Computed values

We ran HSE06 on r2SCAN geometries on a Zn atom (bonded to 4 O; 3.58 Å from the defect) (the higher in coupling of 2 such) at interstitial H (charge -1; as H on metal; nearest metals Ga at 1.7 Å, In at 2.0 Å, In at 2.4 Å, In at 3.2 Å and Ga at 3.4 Å) in amorphous InGaZnO4 of low density (4.75 g/cm³) (remark: such values missed their lab check; a learned potential made the glass; usually not the lowest form at this charge) and found that its C_Q(⁶⁷Zn) is 23.7 MHz.
We ran DFT-r2SCAN on a Zn atom (bonded to 4 O at 1.93 to 2.08 Å) in amorphous In-Zn-O with In:Zn = 1:3 (quenched, defect-free, sample ID 3) (remark: such values missed their lab check; a learned potential made the glass) and found that its C_Q(⁶⁷Zn) is 17.5 MHz and its ηQ is 0.72.